Computed values

| crystal | symmetry | case | functional | remark | result |
|---|---|---|---|---|---|
| orthorhombic BaN8OSi6 | No. 44 | K_Ba defect, optimal growth conditions for forming the defect | r2SCAN with HSE06 band edges | further charges may be stable | formation energy with the Fermi level at midgap 0.15 eV |
| CaGe(BO3)2 | R-3 | Er on Ca's site, in the growth that favours it most | r2SCAN with HSE06 band edges | - | energy of formation for net charge +1 with the electron chemical potential at the VBM -3.09 eV; energy of formation for net charge 0 with the electron chemical potential at the VBM 2.68 eV; energy of formation for net charge -1 with the electron chemical potential at the VBM 7.25 eV |
| NaCa2Si3O8(OH) | P-1 | O vacancy, site 2i at 0.04 0.99 0.19, in the growth that favours it most | r2SCAN with HSE06 band edges | further charges may be stable | energy of formation for net charge +2 with the electron chemical potential at the VBM -3.26 eV; energy of formation for net charge 0 with the electron chemical potential at the VBM 1.95 eV |
| AgCuCdGeSe4 | I-4 | self-trapped hole | r2SCAN+rVV10 | no self-trapped carrier was found | trapping energy 0.00 eV |
| cubic Au3Bi4Sm3 | No. 220 | Bi_i defect, optimal growth conditions for forming the defect | r2SCAN+rVV10 with HSE06 band edges | - | energy of formation for net charge +5 with the electron chemical potential at the VBM 1.93 eV; energy of formation for net charge +4 with the electron chemical potential at the VBM 2.00 eV; energy of formation for net charge +3 with the electron chemical potential at the VBM 1.74 eV; energy of formation for net charge +2 with the electron chemical potential at the VBM 2.10 eV; energy of formation for net charge +1 with the electron chemical potential at the VBM 2.50 eV; energy of formation for net charge 0 with the electron chemical potential at the VBM 3.27 eV |
| monoclinic Ba6S2SeTe3 | No. 12 | N_Se defect, optimal growth conditions for forming the defect | r2SCAN+rVV10 with HSE06 band edges | - | formation energy with the Fermi level at midgap 1.88 eV |
| Sr(GdxY1−x)2O4 (x = 0.125) | No. 62 | disordered solid solution | HSE | - | calculated VBM–CBM gap 5.24 eV |
| (110) monoclinic InRbS2 surface | No. 15 | outermost layer In, subsurface 2 S and S, from the bulk band edges | HSE | - | EA 2.74 eV |